First-principles data

Formula  Space group  Case  Theory  Remark  Result  measured
ordered SnS0.25Te0.75  C2/m  -  DFT (LDA)  doubtful: it includes the strain energy of another functional's geometry  E_f -0.27 eV atom⁻¹  -
WMo2AlC2  P6_3/mmc  -  DFT-r2SCAN  -  computed energy band gap 0.00 eV  -
Cu2VTe2S2  Cmm2  -  rev-vdW-DF2  -  E_f -0.40 eV atom⁻¹  -
full-Heusler FeCo2Ge  -  [110] axis strained uniaxially by +1.2%  DFT-PBEsol  -  minimum optical phonon frequency ω_min at the Γ point (imaginary modes negative) 199.9 1/cm  -
Cd4Al2AsPN8  Pm  -  DFT-HSE06  doubtful: it includes the strain energy of another functional's geometry  excess enthalpy over a mechanical mixture of Pmn21 Cd2AlPN4 and Pmn21 Cd2AlAsN4 5.183 meV/atom  -
Sr3In4O9  R32  -  DFT-PBEsol  -  E_f -2.06 eV atom⁻¹  -
Ti3RhCo2  P4/mmm  -  DFT-r2SCAN  doubtful  minimum optical phonon frequency ω_min at the Γ point (imaginary modes negative) 116.8 1/cm  -
ordered Ga0.25Al0.75N  P-43m  biaxially strained by -0.75% in the (001) plane  DFT-PBEsol  without LO-TO splitting  ω_max(Γ) 712 1/cm  -
GaS  Pnnm  -  DFT-HSE06  -  computed energy band gap 3.00 eV  GaS (phase not stated): band gap 2.5 eV (indirect, bulk)
ScInS2  P6_3/mmc  -  HSE03  without LO-TO splitting  ω_max(Γ) 374 1/cm  -
IrRh  R-3m  -  RPA@r2SCAN  -  E_f -0.05 eV atom⁻¹  -
InAl2BAs4  P3m1  -  MACE-MPA-0 (machine-learned potential)  -  E_f -0.08 eV atom⁻¹  -
LaWO4  Cmmm  -  DFT-PBEsol  -  average volume per atom 14.2 Å^3/atom  -
Cd2Zn2S3Se  R3m  -  DFT-PBEsol  doubtful  εs 10.0  -
BaPdGa  P-6m2  -  DFT-HSE06  -  incompressibility 44 GPa  -
La3AuGa2  P4/mmm  -  DFT-PBEsol  -  minimum optical phonon frequency ω_min at the Γ point (imaginary modes negative) 52.75 1/cm  -